Within DFT (PBEsol), beryllium-doped ZrO<sub>2</sub> in the polar Pca2_1 phase, Be on 3.12% of cation sites with compensating V_O on 1.56% of O sites (clamped to the polar phase's (111) plane at -2% biaxial strain, in its own lowest orientation, one quasi-random Zr31BeO63 cell) (remark: not checked against measurements) is found to have a shortest edge of the pseudocubic cell of 5.019 Å, a middle edge of the pseudocubic cell of 5.030 Å and a longest edge of the pseudocubic cell of 5.214 Å.
Within DFT (PBEsol), tetragonal HfO<sub>2</sub>:Y,W (P42/nmc, 6.25% Y and 3.12% W relative to all cations) (stress-free, one quasi-random Hf29Y2WO64 cell) (remark: not checked against measurements; the tetragonal cell has distorted in this method) is found to have a shortest edge of the pseudocubic cell of 5.089 Å, a middle edge of the pseudocubic cell of 5.105 Å and a longest edge of the pseudocubic cell of 5.115 Å.
Within r2SCAN+rVV10, barium-doped Hf<sub>0.5</sub>Zr<sub>0.5</sub>O<sub>2</sub> in the polar Pca2_1 phase, Ba on 3.12% of cation sites with compensating V_O on 1.56% of O sites (clamped to the polar phase's (001) plane at +2% biaxial strain, in its own lowest orientation, one quasi-random Zr16Hf15BaO63 cell) (remark: not checked against measurements) is found to have a shortest edge of the pseudocubic cell of 4.991 Å, a middle edge of the pseudocubic cell of 5.143 Å and a longest edge of the pseudocubic cell of 5.377 Å.
Within r2SCAN+rVV10, (Si,Ce)-codoped HfO<sub>2</sub> in the non-polar Pbcn phase, with Si on 3.12% and Ce on 3.12% of cation sites (stress-free, one quasi-random Hf30SiCeO64 cell) (remark: not checked against measurements) is found to have a shortest edge of the pseudocubic cell of 4.908 Å, a middle edge of the pseudocubic cell of 5.181 Å and a longest edge of the pseudocubic cell of 5.674 Å.